| compound | case | method | remark | result |
|---|---|---|---|---|
| NH2/NH-terminated β-Si3N4(0001) (6.0 NH2 nm⁻², 6.0 NH nm⁻²) | band of the free N-H stretch of hydrogen-bonded NH2 bonded to Si (one mode per cell) at the reacting site before the step N-HfCl(NH2)2* + NH3 → N-Hf(NH2)3* + HCl (earlier: HfCl4 binds at N-H and loses Cl as HCl, then NH3 replaces the grafted group's Cl with NH2, releasing HCl (twice)), lateral cell size 1.5 nm² | r2SCAN+rVV10 | - | mean bond distance of the stretching bonds 1.012 angstrom; interatomic force constant along the bond axis, from the Cartesian Hessian 41.6 eV/Å² |
| α-cristobalite SiO2(101) with 4.9 single silanols per nm² | band of the O-H stretch of hydrogen-bonded OH bonded to Si (the lower in wavenumber of 2 such; one mode per cell) at the reacting site after the step O-H* + RuCpEt(CO)2 → O-Ru(C5H5)(CO)2* + C2H6, 1.6 nm² cell | PBEsol | the product may have lower forms | mean bond distance of the stretching bonds 0.999 angstrom |
| a-InGaZnO4, bare surface | band of the Al-O stretch of O bonded to Al, Ga and Zn (mixed with the Ga-O stretch of O bonded to Al, Ga and Zn; skeletal bend at Zn bonded to five O; one mode per cell) at the reacting site before the step AlMe2* → AlMe* + Me* (earlier: AlMe3 monomer dissociates at its bond to Me), lateral cell size 1.2 nm² | PBEsol | one small patch, and a learned potential made the glass | mean bond distance of the stretching bonds 1.780 angstrom |
| otherwise H-covered Si(001) (2 × 1), top layer Ge | band of the symmetric Si-H stretch of SiH2 bonded to two Ge (one mode per cell) at the reacting site before the step SiH2* → Si* + H2(g) (bridging the two atoms of one dimer (Ge and Ge)), lateral cell size 2.4 nm² | PBEsol | - | mean bond distance of the stretching bonds 1.499 angstrom |
| hydroxylated (-111)-oriented monoclinic HfO2 surface with 2.3 × 10¹⁴ terminal and 2.3 × 10¹⁴ bridging OH per cm² | band of the Hf-O stretch of O bonded to Hf and Si (one mode per cell) at the reacting site after the step O-H* + SiMe3Cl → O-SiMe3* + HCl, lateral cell size 1.3 nm² | PBEsol | the product may have lower forms | mean bond distance of the stretching bonds 2.013 angstrom |
| clean (110) surface of molybdenum | band of the C-H stretch of CH3 bonded to Mo and Si (the 3rd highest in wavenumber of 3 such; one mode per cell) at the reacting site before the step F* + SiMe3* → SiMe3F (earlier: SiMe3F dissociates at its bond to F), lateral cell size 1.1 nm² | rev-vdW-DF2 | - | mean bond distance of the stretching bonds 1.137 angstrom |